Task: estimate the r²SCAN+rVV10 result for Ba₃SnN [#194].
Answer: optical reflectivity R at 450 nm 29 %, optical reflectivity R at 550 nm 31 %, optical reflectivity R at 633 nm 34 % and optical reflectivity R at 650 nm 33 %

Q: What does r²SCAN give for phenakite-type lithium zinc phosphate?
A: The C11 is 127 GPa, the C12 is 73.0 GPa, the C13 is 51.7 GPa, the C33 is 177 GPa, the C44 is 28.2 GPa and the C14 is 2.1 GPa.

Task: estimate the r²SCAN+rVV10 result for C₁₄H₁₂N₆O₆Zn [#14].
Answer: average volume of zinc atoms by Bader partitioning 9.0 Å^3, average volume of carbon atoms by Bader partitioning 8.5 Å^3, average volume of oxygen atoms by Bader partitioning 15.6 Å^3, average volume of nitrogen atoms by Bader partitioning 13.6 Å^3 and average volume of hydrogen atoms by Bader partitioning 3.9 Å^3

Task: estimate the r²SCAN+rVV10 result for Ni₅Ga₂Te₄ [#164].
Answer: spectral extent of optical hyperbolicity 0.00 eV and interband ε2 averaged over 800–2500 nm 43

Q: What does r²SCAN give for Ca₂ZrIr₄Ge₃ [#115]?
A: The interband ε2 averaged over 800–2500 nm is 22.

Q: What does r²SCAN+rVV10 give for C₈H₇IO₃ [#2]?
A: The carbon 2p occupation number per atom is 2.7, the mean energy of the filled carbon 2p states measured from the valence band edge is -4.88 eV, the hydrogen 1s occupation number per atom is 0.6, the mean energy of the filled hydrogen 1s states measured from the valence band edge is -6.02 eV, the oxygen 2p occupation number per atom is 4.6 and the mean energy of the filled oxygen 2p states measured from the valence band edge is -4.47 eV.

Task: estimate the r²SCAN+rVV10 result for Cr2S2BrCl [Pmm2].
Answer: hole effective mass along b 0.45 m0, effective mass of holes in the a direction 2.3 m0 and hole effective mass along c 2.6 m0

Q: What does r²SCAN give for Ba₂PdPt₄As₃ [#115]?
A: The unscreened Drude plasma energy is 3.62 eV, the lowest principal unscreened plasma frequency is 2.58 eV, the lowest volume plasmon energy Ep is 12.65 eV, the total solar absorptance of an opaque surface is 49 %, the visible light transmission (VLT) through a 10 nm film is 33 % and the spectral extent of optical hyperbolicity is 0.00 eV.

Q: What does r²SCAN give for U3Si [I4/mcm]?
A: The 400–700 nm absorption cross section per volume of a sphere in water in the small-particle limit is 9.5 μm²/μm³ and the 700–1350 nm absorption cross section per volume of a sphere in water in the small-particle limit is 2.4 μm²/μm³.

Q: What does r²SCAN+rVV10 give for MoNF3 [P-1]?
A: The hole mass mh at 3 degrees from [1−1−1] is 2.5 m0 and the hole mass mh at 10 degrees from [11−1] is 3.9 m0.

Task: estimate the r²SCAN result for Er₂Au₂Sn [#136].
Answer: average net Bader charge per Er atom 1.68 e, average net Bader charge per Au atom -1.47 e and average net Bader charge per Sn atom -0.43 e

Task: estimate the r²SCAN result for LiPtCd2 [Fm-3m].
Answer: electronic density of states at the Fermi level N(EF) 0.31 per eV per atom